First-principles data

According to r²SCAN+rVV10, a dangling bond on an N atom bonded to two Si, near Si3N4/polar-Al0.25Ga0.75N interfaces (2.4 Å into the amorphous Si3N4 from interface 2, the N face, (000-1), of Al0.25Ga0.75N against Si3N4, total charge 0, reaction: N-H + H′2 → N-H′ + HH′) (remark: one path at one site in one model; an end point may not be fully relaxed; more than one step, with one saddle converged; not checked against measurements) has a transition-state energy relative to the isolated neutral passivated site and gas-phase H2 of 1.42 eV.
At the RPBE level, an As dangling bond (backed by two Ga and one As) near the interface of Al2O3 on As-terminated GaAs(001) (1.6 Å into the GaAs from interface 2, the lower As-terminated (001) face of GaAs against Al2O3, total charge 0, reaction: As-H + H′2 → As-H′ + HH′) (remark: one path at one site in one model; an end point may not be fully relaxed; more than one step, with one saddle converged; not checked against measurements) shows a transition-state energy relative to the isolated neutral passivated site and gas-phase H2 of 1.23 eV.
At the r²SCAN+rVV10 level, a Ga dangling bond (backed by three N) near the interface of SiO2 on the polar faces of Al0.25Ga0.75N (0.6 Å into the Al0.25Ga0.75N from interface 1, the metal face, (0001), of Al0.25Ga0.75N against SiO2, total charge 0, reaction: among the atoms of Ga-H + H′2, a step that breaks Ga-H and H-H and forms Ga-O and H-H) (remark: one path at one site in one model; a more direct path may be much lower; the H2 is bound to the site; not checked against measurements) shows a transition-state energy relative to the isolated neutral passivated site and gas-phase H2 of 0.20 eV.
At the r²SCAN+rVV10 level, a Ga dangling bond (backed by three N) near the interface of SiO2 on the polar faces of GaN (0.7 Å into the GaN from interface 1, the Ga face, (0001), of GaN against SiO2, total charge 0, reaction: among the atoms of Ga-H + H′2, a step that breaks Ga-O, Ga-H and H-H and forms Ga-H and H-H) (remark: one path at one site in one model; a more direct path may be much lower; not checked against measurements) shows a transition-state energy relative to the isolated neutral passivated site and gas-phase H2 of 0.73 eV.